First-principles data

r2SCAN+rVV10 predicts that a short-circuited LaNiO3(001)/HfO2(001)/LaNiO3(001) capacitor with a polar Pca2_1 film and LaO-terminated electrodes (8 cation planes thick, cubic perovskite LaNiO3 strained to fit the film, abrupt single-domain model, polarization counted from cubic fluorite, at the interface that the polarization points away from) (remark: not checked against measurements; the electrode is strained by up to 6.6%; an electrode reconstructed) has a number of contacts per unit area between film Hf and electrode La atoms of 30.6 per nm², a length of the shortest contact between hafnium in the film and lanthanum in the electrode of 3.62 Å and a mean interfacial bond length between film Hf and electrode La of 3.87 Å.